First-principles data

harmonic transition-state theory on optB88-vdW//rev-vdW-DF2 run on reaction Mo(CH2CHCH2)Cp(CO)2* → Mo(CH2CHCH2)Cp(CO)* + CO* on Mo(321) precovered with 6.6 CO per nm², supercell area of 1.67 nm² (remark: the same calculation in rev-vdW-DF2 missed its lab check on clean surfaces' barriers; the saddle has no imaginary mode on a rigid slab; any barrier to entering the layer is left out; the saddle is mainly another motion than the bond's breaking; may be too fast, as any rise to the separated fragments isn't counted) finished: log10 γ (reaction probability per gas-phase collision with the surface, no blocking by the layer, 300 °C) = 0.0
RPBE//rev-vdW-DF2 run on step HCl* → Cl* + H* on the Si-terminated NbSi2(10-12) surface with a Cl precoverage of 5.2 nm⁻², supercell area of 1.53 nm² (remark: the clean surface's value is doubtful) finished: transition-state energy relative to that on the clean surface, both referenced to the gas phase = 0.29 eV